Simulation summary

When MnFePtCo (P4mm, No. 99) is calculated with PBEsol, the near-Fermi-level density of states (DOS, window half-width ≈ 0.2 eV) is 0.789 states/eV per atom and the maximum local spin moment is 3.391 Bohr magnetons.
When TbAg2Ga (Fm-3m) (-0.8% uniaxial strain along [001]) is calculated with PBEsol, the near-Fermi-level density of states (DOS, window half-width ≈ 0.2 eV) is 1.983 states/eV per atom, the mean carrier speed at the Fermi energy is 1.321 10⁵ m/s, the spin polarization P close to the Fermi level is -82.48 %, the maximum local spin moment is 5.759 Bohr magnetons, the ΔE vs. the undeformed cell is 0.111 meV/atom and the uniaxial stress (+ tensile, − compressive) is -0.206 GPa.
When Ti3Ni5 (Im-3m) is calculated with PBE, the near-Fermi-level density of states (DOS, window half-width ≈ 0.2 eV) is 1.161 states/eV per atom.
We ran PW91 on Sr2TiIrS6 (I4/m) and found that its near-Fermi-level density of states (DOS, window half-width ≈ 0.2 eV) is 0.437 states/eV per atom.